DFT results

When hafnium substituting for zirconium complexed with hydrogen in an interstitial position in baddeleyite (ZrO2) (charge -1, atom: Zr with 1 H at 2.00 Å and 7 O at 2.07 to 2.36 Å, 2.0 Å from the defect) is calculated with r²SCAN, the ground-state partial charge on zirconium from Bader analysis is 2.58 e and the defect-induced change in the Bader charge on zirconium is -0.08 e.
When a Zr atom (bonded to 4 Cl, and to 2 N of the surface) of intact adsorbed ZrCl4 on β-Si3N4(10-10) with 4.5 NH2 and 4.5 NH per nm² (coverage 0.76 per nm²) is calculated with r2SCAN on r2SCAN+rVV10 geometries, the Bader effective charge of zirconium in the ground state is 2.42 e, the Bader charge of Zr with the core hole (hole charge included) is 2.32 e and the Bader electrons gained by the adsorbate upon core-hole creation (overestimates the charge transfer) is 0.36.